{"compound": "atomic H adsorbed on Ru(0001) precovered with 1.9 dmpd per nm²", "system": "1.59 nm² cell, dmpd: 2,4-dimethylpentadienyl", "method": "RPBE//rev-vdW-DF2", "remark": "the same calculation in rev-vdW-DF2 missed its lab check on clean surfaces", "energy of formation from H2(g) [eV]": -0.31}
{"compound": "fluorine interstitial (F_i) in amorphous InGaZnO4", "system": "site where it relaxes to a fluoride ion in charge state -1, d(F–Zn) = 1.95, 2.43 Å, d(F–Ga) = 2.06 Å, E_F = E_CBM, μ_F = ½E(F2)", "method": "HISS", "remark": "a learned potential made the glass; not checked against measurements; one site in one model; includes a lasting rearrangement of the glass", "formation energy at charge -1 [eV]": -3.73}